First-principles data

r2SCAN predicts that a neutral N monovacancy (site 1 of 8) in In7AlN8 (P3m1, no. 156) (calculated in a cell of 48 atoms) has a mean outward shift of the defect site's first shell of neighbours of -0.081 Å and a largest shift of a host atom of 0.098 Å.
PBEsol predicts that Hf5NbFe4 (P4/mmm, no. 123) has a lowest optical phonon at the zone centre (negative if imaginary) of 44.52 cm⁻¹.